Within r2SCAN, AsCsO6Te in P312, trigonal is found to have a net magnetization of 0.00 μB/atom.
Within r2SCAN, C15Fe5Y12 in P-62m, hexagonal is found to have a net magnetization of 0.00 μB/atom.
Within r2SCAN, SrPtZn in Pnma is found to have a net magnetization of 0.00 μB/atom.
Cu2SeSiTe2 in Cmc21, orthorhombic was studied in HSE06, where its net magnetization equals 0.00 μB/atom.
Within HSE06, B2KO6Sb in Cc, monoclinic is found to have a net magnetization of 0.00 μB/atom.
Within r2SCAN+rVV10, tetradymite-type Hf2PTe2 is found to have a net magnetization of 0.00 μB/atom.
Within r2SCAN, GaMn6Sn5Zr in P-6m2, hexagonal is found to have a net magnetization of 0.00 μB/atom.
Within r2SCAN, In3O6Si in R-3, rhombohedral is found to have a net magnetization of 0.00 μB/atom.
F7HK2Ti in P21/m, monoclinic was studied in r2SCAN+U+rVV10, where its net magnetization equals 0.00 μB/atom.
Within r2SCAN, AuSeY2 in R-3m, rhombohedral is found to have a net magnetization of 0.00 μB/atom.
Sr2PO3N in Pnma was studied in r2SCAN+rVV10, where its net magnetization equals 0.00 μB/atom.
Within r2SCAN, BiFeMg2O6 in R3, rhombohedral is found to have a net magnetization of 0.00 μB/atom.
Ba2O13Tm2Zn8 in Cm, monoclinic was studied in HSE06 (remark: 4f moments left out), where its net magnetization equals 0.00 μB/atom.
Ge2Mn2Na in I4/mmm, tetragonal was studied in r2SCAN, where its net magnetization equals 0.00 μB/atom.
platinum sesquisulfide in R-3m, rhombohedral was studied in optB86b-vdW, where its net magnetization equals 0.00 μB/atom.
Hf3Ni2Si3 in Cmcm, orthorhombic was studied in r2SCAN, where its net magnetization equals 0.00 μB/atom.
CaBeO2 in I-42d was studied in r2SCAN, where its net magnetization equals 0.00 μB/atom.
Na3BiO4 in P2/c was studied in HSE06, where its net magnetization equals 0.00 μB/atom.
AsLa3O in Pm-3m, cubic was studied in r2SCAN+rVV10, where its net magnetization equals 0.00 μB/atom.
Rh8Zn5B4 in Cmmm was studied in r2SCAN, where its net magnetization equals 0.00 μB/atom.
Within r2SCAN, Mg3Y4Zn in P4/mmm, tetragonal (remark: the magnetic order is undecided) is found to have a net magnetization of 0.06 μB/atom.
BaSr3Ti4O12 in P4/mmm was studied in r2SCAN, where its net magnetization equals 0.00 μB/atom.
Within r2SCAN+U, nickel ultraphosphate in P21/c, monoclinic (remark: the magnetic order is undecided) is found to have a net magnetization of 0.12 μB/atom.
Within PBE0, Al2HfO5 in Cmcm, orthorhombic is found to have a net magnetization of 0.00 μB/atom.
CdHgMg14O16 in P4/mmm, tetragonal was studied in HSE06, where its net magnetization equals 0.00 μB/atom.
Within r2SCAN, LiNpRh2 in Fm-3m, cubic is found to have a net magnetization of 0.90 μB/atom.
Sc5Sb4S in I4/m was studied in r2SCAN+rVV10, where its net magnetization equals 0.00 μB/atom.
Within PBEsol, AsTe3Y4 in Cmmm, orthorhombic is found to have a net magnetization of 0.00 μB/atom.
FeIr4 in I4/m, tetragonal was studied in r2SCAN, where its net magnetization equals 0.00 μB/atom.
Ag2CrF8 in P-1 was studied in r2SCAN, where its net magnetization equals 0.00 μB/atom.
Within r2SCAN, Al2Hf6Ni in P-62m, hexagonal is found to have a net magnetization of 0.00 μB/atom.
Within r2SCAN, Nb8Ru in I4/mmm is found to have a net magnetization of 0.00 μB/atom.